Computed values

1. orthorhombic CrGeTe2 (Pnnm), +1.6% biaxial strain in the (001) plane: DFT-PBE magnetization M 1.00 Bohr magnetons per atom
2. rhombohedral MgCoO2 (R-3m), at 2 GPa: DFT-PBEsol change in cell volume -1.055 %
3. monoclinic K4SbNiO5 (Cm): DFT (r2SCAN) magnetization M 0.27 Bohr magnetons per atom
4. tetragonal WSi2 (I4/mmm), -3% uniaxial strain along [100], other dimensions held: DFT-PBEsol average nearest-neighbor distance 2.582 Å, shortest Si–neighbor distance in the first coordination shell 2.582 Å, longest center-to-vertex distance in the Si coordination polyhedron 2.612 Å